Compound; System; Theory; Remark; Computed mean energy of the impurity band in the gap (above the valence band edge) [eV]; Computed bottom of the impurity band in the gap (above the valence band edge) [eV]; Computed top of the impurity band in the gap (above the valence band edge) [eV]; Filling of the impurity band in the gap [%]; Share on C of the impurity band in the gap [%]; Share on C's neighbors of the impurity band in the gap [%]
GaAlAs2 (space group P-4m2) with 12.5% of the Ga atoms replaced by C (1.4×10²¹ cm⁻³); ordered alloy, neutral dopants in a periodic supercell, undoped r2SCAN lattice parameters, without SOC; r²SCAN; "not checked against measurements; its carriers are neither clearly free nor bound"; 1.14; 0.49; 1.31; 51; 20; 36